DFT (PBEsol) run on BaSrCaWO₆ (space group I4̄, tetragonal) finished: frequency of the highest optical mode at Γ in the computed cell = 814.0 cm-1
DFT-LDA run on kesterite Cu2ZnGeS4 (space group I-4) finished: volume per atom = 18 Å³/atom
optB86b-vdW run on Mg₂Cd₂ZnS₅ (space group Imm2, orthorhombic) (remark: doubtful: it includes the strain energy of another functional's geometry) finished: heat of formation = -1.1 eV atom⁻¹
CHGNet 0.3.0 (machine-learned potential) run on L12 Pt₃Al, +1.6% biaxial strain in the (110) plane, other dimensions held finished: strain energy per atom = 9.836 meV/atom, ⟨σ_∥⟩ (tension positive) = 6.532 GPa
DFT-LDA run on K₃LiO₂ (space group Pn3̄m, cubic) finished: calculated E_gap = 1.8 eV
DFT (r2SCAN) run on Rh2Al2Sn (space group P-3m1), on the lattice of Rh2In2Sn finished: lowest zone-center optical phonon frequency (negative if imaginary) = 101.0 cm-1
DFT (r2SCAN) run on Mg₂Zn₅Te₇ (space group R3m, rhombohedral) (remark: doubtful) finished: phonon thermal conductivity along the c-axis at 300 K = 7.729 W m-1 K-1
DFT (r2SCAN) run on Ga3AlPAs3 (space group R3m) finished: volume per atom = 22 Å³/atom
DFT (PBEsol) run on MnRuPdAl (space group F4̄3m, cubic) (remark: not the ground state; without LO-TO splitting) finished: ω_max(Γ) = 301 cm-1
PET-OMat-S (machine-learned potential) run on HfTi₂SnC₄ (space group P3m1, trigonal) finished: heat of formation = 0.0 eV atom⁻¹
AM05 run on Li2CaGeSe2S2 (space group Fmm2) finished: heat of formation = -1.1 eV atom⁻¹
DFT (r2SCAN) run on HfZr3O8 (space group Pm) finished: D_calc = 7.978 g/cm³, average nearest-neighbour interatomic distance = 2.145 angstrom, unit-cell edge length a = 5.568 angstrom, lattice constant b = 3.342 angstrom, c-axis length = 6.491 angstrom, β (conventional cell) = 90.16 °